Computed values

Calculations on TiMo2NiP4 (P-3m1) with r2SCAN yield a 3p-projected electron count per P site in the occupied bands of 3.6 and a centre of gravity of the occupied P 3p states with respect to the Fermi energy of -4.51 eV.
Calculations on LiBiNiF6 (P42nm) with r2SCAN+U yield a Bi quadrupolar coupling constant C_Q (absolute value) of 95.4 MHz, a position of the highest-frequency peak in the bismuth NQR spectrum of 14.7 MHz, an electric field gradient V_zz at Ni of -0.72 ×10²¹ V/m², a η of the EFG at Ni of 0.61, a Ni quadrupolar coupling constant C_Q (absolute value) of 2.80 MHz and a position of the highest-frequency peak in the nickel NQR spectrum of 1.49 MHz.
With r2SCAN+rVV10, we obtain for Cu2ZnMnTe4 (I-42m) a Cu 3d projected DOS at the Fermi level (states/eV per Cu atom) of 0.43, a Zn 3d projected DOS at the Fermi level (states/eV per Zn atom) of 0.018, a Mn 3d projected DOS at the Fermi level (states/eV per Mn atom) of 0.38, a Te 5s projected DOS at the Fermi level (states/eV per Te atom) of 0.009 and a Te 5p projected DOS at the Fermi level (states/eV per Te atom) of 0.65.
Calculations on the 193Ir Mössbauer resonance in Ni3Ir (Pmm2) with r2SCAN yield an Ir isomer shift relative to Ir metal of 1.00 mm/s.
With r2SCAN, we obtain for Ni3Cu4Ge2 (P-62m) a bulk resistivity times mean free path along the axis where the product is largest of 17.9 ×10⁻¹⁶ Ω m².
With r2SCAN, we obtain for SrLa2Zn2Ga2 (R-3m) a calculated bandgap of 0.0 eV.
Calculations on ordered Ba0.125Sr0.625Ca0.25 (Pbam) with r2SCAN yield a bulk modulus K of 12 GPa.
With r2SCAN, we obtain for SrNi2Rh (R3m) an ω_p of 3.68 eV, a Fermi-surface rms average of v_F of 3.40 ×10⁵ m/s, a ρλ of 16.2 ×10⁻¹⁶ Ω m², a minimum plasma energy ħω_p of 2.04 eV, an ω_p,max of 4.27 eV and a ρλ product along the best axis of 11.6 ×10⁻¹⁶ Ω m².
With r2SCAN, we obtain for La2Pd5Zn12 (R-3m) a mean Bader basin volume V_Bader of La of 22.4 Å^3, a mean Bader basin volume V_Bader of Pd of 17.6 Å^3 and a mean Bader basin volume V_Bader of Zn of 15.4 Å^3.
Calculations on Y2HfAlN (P4/mmm) with r2SCAN yield a volume per atom of 20 Å3/atom.
With r2SCAN+rVV10, we obtain for C7H8KNO3 (P21/c) a C46 of 0.6 GPa.
With r2SCAN, we obtain for Ni2In9 (P2/m) a ħω_p (intraband, unscreened) of 5.50 eV, a lowest of the three principal unscreened plasma energies of 5.05 eV, an energy of the lowest plasmon mode of 11.44 eV, a localised surface plasmon Q factor (−ε_1/ε_2) for 633 nm light of 0.82, a solar absorptance at zero transmittance of 22 % and a visible light transmittance of a 10 nm film of 15 %.